NiO2Tc [C2/m, No. 12] by DFT-HSE06 → theoretical band-gap energy 0.00 eV
MnNiSTe [R3m, No. 160] by r2SCAN+rVV10 → number of 3d electrons per nickel atom in filled states 8.8, DOS-weighted average of E − E_F over occupied Ni 3d states -2.25 eV, number of 3d electrons per manganese atom in filled states 5.4, DOS-weighted average of E − E_F over occupied Mn 3d states -3.15 eV, number of 5s electrons per tellurium atom in filled states 1.9, DOS-weighted average of E − E_F over occupied Te 5s states -11.59 eV